First-principles data

formula; case; theory; remark; result
ferroelectric o-phase (Pca21) Hf0.5Zr0.5O2 (001) layer between two grounded Ti-terminated TiN (111) contacts; 8 cation planes thick, ordered alloy, rock-salt TiN strained to fit the film, abrupt single-domain model, polarization counted from cubic fluorite, with 1/2 N added for each outermost cation at its top interface, at the bottom electrode; PBEsol with a finer k-mesh on r2SCAN+rVV10 geometries; "the same calculation in r2SCAN+rVV10 missed its lab check; a band edge is near the Fermi level in r2SCAN+rVV10, so carriers may spill into the film; electrons in the film probably pin an interface's barrier; includes any change in the interface's bonding"; change in the electron barrier on polarization switching (pointing away from the electrode minus toward it) 0.41 eV
a shorted capacitor of wurtzite Al0.67Sc0.33N (0001) between Mo(110) electrodes; 8 cation planes thick, ordered alloy with zigzag chains of the rarer cation, bcc Mo strained to fit the film, abrupt single-domain model, with Ru in place of the metal of the electrode's first plane at its top interface, at the bottom electrode; PBEsol on r2SCAN+rVV10 geometries; "the same calculation in r2SCAN+rVV10 missed its lab check; an electrode reconstructed; includes any change in the interface's bonding"; change in the electron barrier on polarization switching (pointing away from the electrode minus toward it) -0.27 eV
w-Al0.86B0.14N(0001) capacitor (Mo(111) electrodes, shorted, V = 0); 8 cation planes thick, ordered alloy with zigzag chains of the rarer cation, bcc Mo strained to fit the film, abrupt single-domain model; RPBE on r2SCAN+rVV10 geometries; "the same calculation in r2SCAN+rVV10 missed its lab check; includes any change in the interface's bonding"; change in the electron barrier on polarization switching (pointing away from the electrode minus toward it) 0.72 eV
w-Al0.67Sc0.33N(0001) capacitor (Pt(111) electrodes, shorted, V = 0); 8 cation planes thick, ordered alloy with zigzag chains of the rarer cation, fcc Pt strained to fit the film, abrupt single-domain model, with Sc in place of all the outermost cations at its top interface, at the top electrode; r2SCAN+rVV10; "this method missed its lab check; includes any change in the interface's bonding"; "change in the electron barrier on polarization switching (pointing away from the electrode minus toward it) -0.78 eV; effective screening length -0.031 Å"
short-circuited HfN(110)/wurtzite AlN(0001)/HfN(110) capacitor; 8 cation planes thick, rock-salt HfN strained to fit the film, abrupt single-domain model; RPBE on r2SCAN+rVV10 geometries; "the same calculation in r2SCAN+rVV10 missed its lab check; includes any change in the interface's bonding"; change in the electron barrier on polarization switching (pointing away from the electrode minus toward it) 1.02 eV
polar o-phase (Pca21) Hf0.5Zr0.5O2 (111) layer between two grounded Pt (111) contacts; 6 cation planes thick, ordered alloy, fcc Pt strained to fit the film, abrupt single-domain model, polarization counted from cubic fluorite, with Nb in place of all the outermost cations and 1/2 O added for each outermost cation at its top interface, at the top electrode; r2SCAN+rVV10; "this method missed its lab check; an electrode reconstructed; rough, as the potential in the film isn't linear; includes any change in the interface's bonding"; "change in the electron barrier on polarization switching (pointing away from the electrode minus toward it) -0.04 eV; effective screening length -0.005 Å"
RuAl(110)/Pca2_1-Hf0.5Zr0.5O2(001)/RuAl(110) heterostructure under short-circuit boundary conditions; 8 cation planes thick, ordered alloy, CsCl-type RuAl strained to fit the film, abrupt single-domain model, polarization counted from cubic fluorite, with 1/2 O removed and 1/2 N added for each outermost cation at its top interface, at the bottom electrode; PBEsol on r2SCAN+rVV10 geometries; "the same calculation in r2SCAN+rVV10 missed its lab check; includes any change in the interface's bonding"; change in the electron barrier on polarization switching (pointing away from the electrode minus toward it) -0.04 eV
(001)-oriented polar orthorhombic Hf0.5Zr0.5O2 (space group Pca2_1) between short-circuited (110)-oriented tungsten electrodes; 8 cation planes thick, ordered alloy, bcc W strained to fit the film, abrupt single-domain model, polarization counted from cubic fluorite, with Ti in place of the metal of the electrode's first plane at its top interface, at the bottom electrode; PBEsol on r2SCAN+rVV10 geometries; "the same calculation in r2SCAN+rVV10 missed its lab check; a band edge is near the Fermi level in r2SCAN+rVV10, so carriers may spill into the film; electrons in the film probably pin an interface's barrier; includes any change in the interface's bonding"; change in the electron barrier on polarization switching (pointing away from the electrode minus toward it) -0.64 eV
(001)-oriented polar orthorhombic HfO2 (space group Pca2_1) between short-circuited (110)-oriented tungsten electrodes; 8 cation planes thick, bcc W strained to fit the film, abrupt single-domain model, polarization counted from cubic fluorite, with 1/2 O added and 1/2 H added for each outermost cation at its top interface, at the bottom electrode; RPBE on r2SCAN+rVV10 geometries; "the same calculation in r2SCAN+rVV10 missed its lab check; includes any change in the interface's bonding"; change in the electron barrier on polarization switching (pointing away from the electrode minus toward it) -0.52 eV
a shorted capacitor of polar (Pca21) Hf0.5Zr0.5O2 (001) between Ta-ended TaN(111) electrodes; 8 cation planes thick, ordered alloy, rock-salt TaN strained to fit the film, abrupt single-domain model, polarization counted from cubic fluorite, with 1/2 O added for each outermost cation at its top interface, at the top electrode; r2SCAN+rVV10; "this method missed its lab check; an electrode reconstructed; includes any change in the interface's bonding"; "change in the electron barrier on polarization switching (pointing away from the electrode minus toward it) -0.39 eV; effective screening length -0.028 Å"
w-Ga0.67Sc0.33N(0001) capacitor (Cu(111) electrodes, shorted, V = 0); 8 cation planes thick, ordered alloy with zigzag chains of the rarer cation, fcc Cu strained to fit the film, abrupt single-domain model; PBEsol on r2SCAN+rVV10 geometries; "the same calculation in r2SCAN+rVV10 missed its lab check; includes any change in the interface's bonding"; change in the electron barrier on polarization switching (pointing away from the electrode minus toward it) -0.01 eV
short-circuited metal-ferroelectric-metal stack of orthorhombic Pca2_1 ZrO2(001) with LaO-terminated LaNiO3(001) on both sides; 8 cation planes thick, cubic perovskite LaNiO3 strained to fit the film, abrupt single-domain model, polarization counted from cubic fluorite; PBEsol with a finer k-mesh on r2SCAN+rVV10 geometries; "the same calculation in r2SCAN+rVV10 missed its lab check; the electrode is strained by up to 5.7%; an electrode reconstructed; includes any change in the interface's bonding"; change in the electron barrier on polarization switching (pointing away from the electrode minus toward it) 0.34 eV
(001)-oriented polar orthorhombic ZrO2 (space group Pca2_1) between short-circuited (110)-oriented tungsten electrodes; 8 cation planes thick, bcc W strained to fit the film, abrupt single-domain model, polarization counted from cubic fluorite, with 1/2 H added for each outermost cation at its top interface, at the bottom electrode; PBEsol with a finer k-mesh on r2SCAN+rVV10 geometries; "the same calculation in r2SCAN+rVV10 missed its lab check; includes any change in the interface's bonding"; change in the electron barrier on polarization switching (pointing away from the electrode minus toward it) -0.34 eV
a shorted capacitor of wurtzite AlN (0001) between Pt(111) electrodes; 8 cation planes thick, fcc Pt strained to fit the film, abrupt single-domain model, with 1/3 N added for each outermost cation at its top interface, at the top electrode; RPBE on r2SCAN+rVV10 geometries; "the same calculation in r2SCAN+rVV10 missed its lab check; an electrode reconstructed; includes any change in the interface's bonding"; change in the electron barrier on polarization switching (pointing away from the electrode minus toward it) -0.41 eV
a shorted capacitor of polar (Pca21) Hf0.5Zr0.5O2 (001) on Ti-ended TiN(111) and under Ta(110); 8 cation planes thick, ordered alloy, rock-salt TiN and bcc Ta strained to fit the film, abrupt single-domain model, polarization counted from cubic fluorite, at the bottom electrode; PBEsol with a finer k-mesh on r2SCAN+rVV10 geometries; "the same calculation in r2SCAN+rVV10 missed its lab check; includes any change in the interface's bonding"; change in the electron barrier on polarization switching (pointing away from the electrode minus toward it) 0.50 eV
a shorted capacitor of wurtzite GaN (0001) between N-ended VN(111) electrodes; 8 cation planes thick, rock-salt VN strained to fit the film, abrupt single-domain model; PBEsol with a finer k-mesh on r2SCAN+rVV10 geometries; "the same calculation in r2SCAN+rVV10 missed its lab check; an electrode reconstructed; sensitive to spin; includes any change in the interface's bonding"; change in the electron barrier on polarization switching (pointing away from the electrode minus toward it) -0.24 eV
(001)-oriented polar orthorhombic Hf0.5Zr0.5O2 (space group Pca2_1) between short-circuited (111)-oriented molybdenum electrodes; 8 cation planes thick, ordered alloy, bcc Mo strained to fit the film, abrupt single-domain model, polarization counted from cubic fluorite; PBEsol on r2SCAN+rVV10 geometries; "the same calculation in r2SCAN+rVV10 missed its lab check; the electrode is strained by up to 6.3%; an electrode reconstructed; includes any change in the interface's bonding"; change in the electron barrier on polarization switching (pointing away from the electrode minus toward it) -1.02 eV
MFM capacitor of tetragonal (P4mm) PbZr0.5Ti0.5O3 (001) with its TiN(001) top and bottom electrodes shorted; 16 cation planes thick, ending in (Zr,Ti)O2 below and PbO above, ordered alloy, rock-salt TiN strained to fit the film, abrupt single-domain model, at the bottom electrode; TASK on r2SCAN+rVV10 geometries; "the same calculation in r2SCAN+rVV10 missed its lab check; the electrode is strained by up to 5.5%; sensitive to spin; carriers spilled into the film in r2SCAN+rVV10, so barriers and fields reflect a pinned band edge, not the interface; electrons in the film probably pin an interface's barrier; includes any change in the interface's bonding"; change in the electron barrier on polarization switching (pointing away from the electrode minus toward it) 0.73 eV
wurtzite AlN(0001) sandwiched between short-circuited Ru(0001) electrodes; 8 cation planes thick, hcp Ru strained to fit the film, abrupt single-domain model, with 2/3 N added for each outermost cation at its top interface, at the bottom electrode; LDA on r2SCAN+rVV10 geometries; "the same calculation in r2SCAN+rVV10 missed its lab check; includes any change in the interface's bonding"; change in the electron barrier on polarization switching (pointing away from the electrode minus toward it) -0.05 eV
ferroelectric o-phase (Pca21) HfO2 (001) layer between two grounded Ti-terminated TiN (111) contacts; 8 cation planes thick, rock-salt TiN strained to fit the film, abrupt single-domain model, polarization counted from cubic fluorite, with 1 O added for each outermost cation at its top interface, at the bottom electrode; r2SCAN+rVV10; "this method missed its lab check; includes any change in the interface's bonding"; "change in the electron barrier on polarization switching (pointing away from the electrode minus toward it) -0.19 eV; effective screening length -0.017 Å"
(0001)-oriented wurtzite-type ZnO between Mo-terminated MoN(0001) electrodes at zero bias; 8 cation planes thick, NiAs-type MoN strained to fit the film, single domain; PBEsol on r2SCAN+rVV10 geometries; "the same calculation in r2SCAN+rVV10 missed its lab check; an interface reacted; a band edge is near the Fermi level in r2SCAN+rVV10, so carriers may spill into the film; includes any change in the interface's bonding"; change in the electron barrier on polarization switching (pointing away from the electrode minus toward it) 0.26 eV
(0001)-oriented wurtzite-type Al0.86B0.14N between W-terminated WN(0001) electrodes at zero bias; 8 cation planes thick, ordered alloy with zigzag chains of the rarer cation, NiAs-type WN strained to fit the film, single domain; r2SCAN+rVV10; "this method missed its lab check; the electrode is strained by up to 5.5%; an interface reacted; includes any change in the interface's bonding"; "change in the electron barrier on polarization switching (pointing away from the electrode minus toward it) -0.28 eV; effective screening length -0.009 Å"
wurtzite Al0.67Sc0.33N(0001) sandwiched between short-circuited Ru(0001) electrodes; 8 cation planes thick, ordered alloy with zigzag chains of the rarer cation, hcp Ru strained to fit the film, abrupt single-domain model, with 1 N added for each outermost cation at its top interface, at the bottom electrode; LDA on r2SCAN+rVV10 geometries; "the same calculation in r2SCAN+rVV10 missed its lab check; includes any change in the interface's bonding"; change in the electron barrier on polarization switching (pointing away from the electrode minus toward it) -0.04 eV
(001)-oriented polar orthorhombic ZrO2 (space group Pca2_1) between short-circuited (110)-oriented molybdenum electrodes; 8 cation planes thick, bcc Mo strained to fit the film, abrupt single-domain model, polarization counted from cubic fluorite, with 1/2 O removed and 1/2 N added for each outermost cation at its top interface, at the bottom electrode; PBEsol with a finer k-mesh on r2SCAN+rVV10 geometries; "the same calculation in r2SCAN+rVV10 missed its lab check; includes any change in the interface's bonding"; change in the electron barrier on polarization switching (pointing away from the electrode minus toward it) -0.03 eV